{"compound": "MgSO4", "space_group": "Pnma", "method": "DD-r²SCANH", "DD-r2SCANH minimum direct gap minus fundamental gap [eV]": 0.06}
{"compound": "Y3Ca2H13", "space_group": "C2/m", "system": "element: H, temperature: 600, vacancies: 2", "method": "PET-MAD, by classical dynamics", "log10 of the H tracer diffusion coefficient (or its upper bound) at 600 K with 2% H vacancies, from MD with a universal interatomic potential [cm²/s]": -5.94, "log₁₀ H-ion conductivity (or upper bound) at 600 K with 2% H vacancies from MD with a universal interatomic potential [S/cm]": -0.40, "E_a for H diffusion (2% H-site vacancies, uMLIP-MD) [eV]": 0.44}
{"compound": "Y3IrPt2Sn3", "space_group": "P-62m", "system": "(11-21) surface", "method": "r2SCAN", "r2SCAN molecular adsorption energy of CH4 [eV]": -0.19, "r2SCAN dissociative adsorption energy of CH4 (adjacent fragments) [eV]": 0.11}
{"compound": "rock-salt lithium hydride", "system": "start: r²SCAN", "method": "GW (G0W0 from r²SCAN)", "theoretical energy band gap [eV]": 5.46}
{"compound": "MgNaGeSe3", "space_group": "P-31m", "method": "r²SCAN+rVV10", "ΔE_f [eV/atom]": -1.02}
{"compound": "1.1-micron-thick GaAs with 1E15/cm³ doping", "method": "VASP (mBJ)", "voltage at breakdown [V]": 36.1, "drift velocity of electrons at breakdown [10⁷ cm/s]": 0.500, "field strength for a hole impact ionisation rate of 10⁴ per cm [MV/cm]": 0.341}
{"compound": "geikielite (MgTiO3)", "space_group": "R-3", "method": "NEVPT2", "d–d excitation energy to the ³T_2(F) state of nickel(II) [eV]": 1.00, "d–d excitation energy to the ³T_1(F) state of nickel(II) [eV]": 1.69, "Ni(II) ³T1(P) d–d band energy [eV]": 3.30}
{"compound": "Er2RhIrGa4", "space_group": "Amm2", "method": "r2SCAN", "crystallographic density D_x [g/cm^3]": 10.63, "DOS(E_F) [per eV per atom]": 0.58}
{"compound": "TlPd3", "space_group": "I4/mmm", "method": "PBE", "crystallographic density D_x [g/cm^3]": 12.77, "formation energy ΔE_cp relative to the most competing phases [meV/atom]": 11, "cohesion energy [eV/atom]": 3.48, "DOS(E_F) [per eV per atom]": 0.74}
{"compound": "Cs2Ni3Sn5", "space_group": "R-3m", "method": "PBE", "ΔE_f [eV/atom]": -0.22}
{"compound": "CuZn with 3.2% Be for Zn", "method": "VASP (PBEsol), unrelaxed", "γ_APB (glide plane) [mJ/m²]": 129, "antiphase boundary energy γ_APB in the cross-slip plane [mJ/m²]": 137, "solute-induced lattice strain Δa/a [%]": -0.369}
{"compound": "PbNaIO6", "space_group": "P312", "method": "HSE06+D3", "theoretical minimum vertical gap between the valence and conduction bands [eV]": 3.37, "crystallographic density D_x [g/cm^3]": 6.12, "formation energy ΔE_cp relative to the most competing phases [meV/atom]": 72}
{"compound": "TlLuS2", "space_group": "R3m", "method": "r²SCAN+rVV10", "crystallographic density D_x [g/cm^3]": 7.47, "formation energy ΔE_cp relative to the most competing phases [meV/atom]": 16, "cohesion energy [eV/atom]": 4.95}
{"compound": "ordered Hg0.25Zn0.75S", "space_group": "I-42m", "system": "(110) facet, against: water", "method": "band alignment (HSE06, as a correction to r²SCAN+rVV10)", "height of the HSE06 conduction band edge above the water reduction level at pH 7 [eV]": -0.13, "VBM offset below the O₂/H₂O redox level at pH 7 (HSE06) [eV]": 1.33, "limiting margin by which the HSE06 band edges straddle the water redox potentials at pH 7 [eV]": -0.13}
{"compound": "epsilon-HfH2", "space_group": "I4/mmm", "method": "r2SCAN", "net magnetization [μ_B/atom]": 0.00}
{"compound": "AlRu2Y2", "space_group": "Immm", "method": "r2SCAN", "net magnetization [μ_B/atom]": 0.00}